DFT results

1. ordered Ge0.5Si0.5O2 (P21, no. 4), at 4 GPa: DFT-LDA computed electronic band gap 4.42 eV
2. Bi2Sb2P3Br3 (Cm, no. 8), on the lattice of Bi2Sb2P3I3: DFT (PBEsol) mean nearest-neighbor separation 2.598 angstrom, mean first-shell distance at the Br site 2.849 angstrom
3. Ga4NPAs2 (I-4), -1% biaxial strain in the (001) plane: DFT (PBEsol) perpendicular strain ε⊥ along the (001) normal 0.981 %
4. indium(II) sulfide, 2D slab: PBE+D4 (remark: without LO-TO splitting) highest optical phonon frequency at Γ 288 cm^-1